First-principles data

CrB-type CaSi, -2% uniaxial strain along [010] / DFT (PBE) / D(E) averaged from about 0.2 eV below to about 0.2 eV above EF: 0.426 states/eV per atom / average band velocity magnitude at EF: 3.556 10⁵ m/s / E(ε) − E(0): 2.568 meV atom⁻¹ / σ_uniaxial (tensile > 0): -1.759 GPa
Cs2CuF6 (Fm-3m, #225) / rSCAN / D(E) averaged from about 0.2 eV below to about 0.2 eV above EF: 0.594 states/eV per atom / spin polarization ratio near the Fermi energy: 100 % / highest spin magnetic moment among all atomic sites: 0.597 μB
ScMg (Pm-3m, #221), on the lattice of ScAg / DFT (PBE) / D(E) averaged from about 0.2 eV below to about 0.2 eV above EF: 1.161 states/eV per atom / average band velocity magnitude at EF: 3.169 10⁵ m/s
Mg3Na2P2S (P4/mmm, #123) / WC / D(E) averaged from about 0.2 eV below to about 0.2 eV above EF: 0.192 states/eV per atom
InAgB2C2 (P-3m1), on the lattice of LiAgB2C2 / DFT (PBEsol) / D(E) averaged from about 0.2 eV below to about 0.2 eV above EF: 0.222 states/eV per atom
MnMo3P4 (P-6m2), at 5 GPa / r2SCAN meta-GGA / D(E) averaged from about 0.2 eV below to about 0.2 eV above EF: 0.444 states/eV per atom / spin polarization ratio near the Fermi energy: 2.17 % / highest spin magnetic moment among all atomic sites: 1.295 μB
IrCoCu2Al4 (Cmm2, #35), +2.25% uniaxial strain along [010], other dimensions held / DFT (PBE) / D(E) averaged from about 0.2 eV below to about 0.2 eV above EF: 0.092 states/eV per atom / E(ε) − E(0): 5.999 meV atom⁻¹ / σ_uniaxial (tensile > 0): 6.358 GPa
ReMn5Pt2 (Amm2, #38), -2.4% uniaxial strain along [001] / SCAN / D(E) averaged from about 0.2 eV below to about 0.2 eV above EF: 0.474 states/eV per atom
TiPtS4 (P2/m), on the lattice of CrPtS4 / RPBE (remark: doubtful) / D(E) averaged from about 0.2 eV below to about 0.2 eV above EF: 0.166 states/eV per atom
Ga3AlN2As2 (P3m1) / WC / D(E) averaged from about 0.2 eV below to about 0.2 eV above EF: 0.150 states/eV per atom
TiZr2N3 (P-3m1, #164) / PBE+rVV10L / D(E) averaged from about 0.2 eV below to about 0.2 eV above EF: 0.354 states/eV per atom
WP (P-6m2, #187) / r2SCAN meta-GGA / D(E) averaged from about 0.2 eV below to about 0.2 eV above EF: 0.360 states/eV per atom / average band velocity magnitude at EF: 7.053 10⁵ m/s / unscreened plasma energy averaged over polarisation directions: 6.000 eV / intraband plasma frequency ωp (E ∥ ab): 5.619 eV / ωp ∥ c: 6.698 eV / directionally averaged resistivity–mean free path product: 10.60 10⁻¹⁶ Ω m²
Ga5N2P2As (R3m, #160), +2% uniaxial strain along [0001] / r2SCAN meta-GGA / D(E) averaged from about 0.2 eV below to about 0.2 eV above EF: 0.060 states/eV per atom
Cr3Ge (Pm-3m, #221) / DFT (PBE) / D(E) averaged from about 0.2 eV below to about 0.2 eV above EF: 1.399 states/eV per atom
CdGa2SnO6 (P-6m2) / DFT (PBEsol) / D(E) averaged from about 0.2 eV below to about 0.2 eV above EF: 0.107 states/eV per atom
Si4Ge3Sn (P3m1) / DFT (PBEsol) / D(E) averaged from about 0.2 eV below to about 0.2 eV above EF: 0.085 states/eV per atom
TaWC2 (C2/m, #12), -0.75% biaxial strain in the (001) plane / DFT-LDA / D(E) averaged from about 0.2 eV below to about 0.2 eV above EF: 0.343 states/eV per atom / E(ε) − E(0): 2.803 meV atom⁻¹ / half-trace of the in-plane stress tensor (compression negative): -5.734 GPa
NiAs-type PdSb / SCAN / D(E) averaged from about 0.2 eV below to about 0.2 eV above EF: 0.432 states/eV per atom / average band velocity magnitude at EF: 8.023 10⁵ m/s
Ti (P6/mmm, #191), +1% biaxial strain in the (10-10) plane / r2SCAN meta-GGA / D(E) averaged from about 0.2 eV below to about 0.2 eV above EF: 0.808 states/eV per atom / E(ε) − E(0): 2.684 meV atom⁻¹ / half-trace of the in-plane stress tensor (compression negative): 2.415 GPa
hcp Y (P63/mmc) / DFT-LDA / D(E) averaged from about 0.2 eV below to about 0.2 eV above EF: 1.903 states/eV per atom
Hf2TiCN2 (Imm2, #44), +1.5% biaxial strain in the (001) plane / DFT-LDA / D(E) averaged from about 0.2 eV below to about 0.2 eV above EF: 0.328 states/eV per atom
Fe2Co3Pd3 (P-4m2, #115) / DFT (PBE) / D(E) averaged from about 0.2 eV below to about 0.2 eV above EF: 0.723 states/eV per atom / spin polarization ratio near the Fermi energy: -62.67 % / highest spin magnetic moment among all atomic sites: 3.007 μB
NiO2 (Cmcm, #63), on the lattice of CuO2 / r2SCAN+rVV10 / D(E) averaged from about 0.2 eV below to about 0.2 eV above EF: 0.584 states/eV per atom
ZnTe (P6_3/mmc, #194), on the lattice of MnTe / DFT (PBE) / D(E) averaged from about 0.2 eV below to about 0.2 eV above EF: 0.298 states/eV per atom / average band velocity magnitude at EF: 4.555 10⁵ m/s